Q: What does ωB97X-D3(BJ) give for the first-order saddle point along the gas-phase silylation pathway from AlCl3 + Si2H6 to Al(SiH3)Cl2 + SiH3Cl (singlet-state reaction)?
A: The Si-Cl distance (forming bond) is 2.43 Å and the Si-Cl Mayer bond order (forming bond) is 0.58.

Task: estimate the ωB97X-D3(BJ) result for the homogeneous gas reaction GeCl4 + SiCl3 → GeCl3 + SiCl4 (abstraction route).
Answer: Si-Cl distance (new bond in the second product) 2.02 Å, Si-Cl Mayer bond order (new bond in the second product) 1.25 and Hirshfeld charge on the Si in the second product 0.34 e

Q: What does ωB97X-D3(BJ) give for the transition state of the gas-phase reaction SiCl(CH3)3 + SiH3NHSiH3 → Si(CH3)3(N(SiH3)2) + HCl (singlet path; second reactant: a molecular model of an imide bridge; surface modeled: silicon nitride)?
A: The Si-Cl distance (breaking bond) is 2.37 Å, the Si-Cl Mayer bond order (breaking bond) is 0.72, the H-N distance (breaking bond) is 1.03 Å, the H-N Mayer bond order (breaking bond) is 0.82, the Si-N distance (forming bond) is 2.09 Å and the Si-N Mayer bond order (forming bond) is 0.57.

Task: estimate the ωB97X-D3(BJ) result for the gas-phase reaction SiCl(CH3)3 + Si(NH2)(OSiH3)3 → Si(CH3)3(NHSi(OSiH3)3) + HCl (second reactant: a molecular model of an amino group on oxide; surface modeled: silicon oxynitride).
Answer: Si-Cl distance (reacting bond in the first reactant) 2.08 Å, Si-Cl Mayer bond order (reacting bond in the first reactant) 1.09, Hirshfeld charge on the Si in the first reactant 0.39 e, H-N distance (reacting bond in the second reactant) 1.01 Å and H-N Mayer bond order (reacting bond in the second reactant) 0.93

Task: estimate the ωB97X-D3(BJ) result for gaseous SiCl(NH2) (name: amidochlorosilicon).
Answer: Si-Cl distance 2.100 Å, Si-N distance 1.700 Å and Cl-Si-N angle 98 degrees

Task: estimate the ωB97X-D3(BJ) result for the transition-state structure for the Si(OSiH3)3(SiCl2(CH2CH2CH3)) + HCl channel of the gas-phase SiCl3(CH2CH2CH3) + SiH(OSiH3)3 reaction (singlet path; second reactant: a molecular model of a hydride; surface modeled: silica).
Answer: Si-Cl distance (breaking bond) 2.82 Å, Si-Cl Mayer bond order (breaking bond) 0.31, H-Si distance (breaking bond) 1.75 Å, H-Si Mayer bond order (breaking bond) 0.29, Si-Si distance (forming bond) 2.64 Å and Si-Si Mayer bond order (forming bond) 0.49

Q: What does ωB97X-D3(BJ) give for the transition-state structure for the Si(OH)(OSiH3)2(OSiCl2(CH2CH2CH3)) + HCl channel of the gas-phase SiCl3(CH2CH2CH3) + Si(OH)2(OSiH3)2 reaction (singlet path; second reactant: a molecular model of a geminal silanol; surface modeled: silica)?
A: The Si-Cl distance (breaking bond) is 2.55 Å, the Si-Cl Mayer bond order (breaking bond) is 0.54, the H-O distance (breaking bond) is 1.06 Å, the H-O Mayer bond order (breaking bond) is 0.63, the Si-O distance (forming bond) is 1.75 Å and the Si-O Mayer bond order (forming bond) is 0.87.

Q: What does ωB97X-D3(BJ) give for the reactant complex of the gas-phase oxidative addition Rh(C2H4)(acac) + SiH2Cl2 → Rh(SiH2Cl)(C2H4)(acac)Cl (singlet; acac: acetylacetonate)?
A: The Si-Cl distance (bond that the reaction breaks) is 2.07 Å, the Si-Cl Mayer bond order (bond that the reaction breaks) is 1.10, the Rh-Si distance (bond that the reaction forms) is 2.23 Å, the Rh-Si Mayer bond order (bond that the reaction forms) is 0.92, the Rh-Cl distance (bond that the reaction forms) is 3.39 Å and the Rh-Cl Mayer bond order (bond that the reaction forms) is 0.06.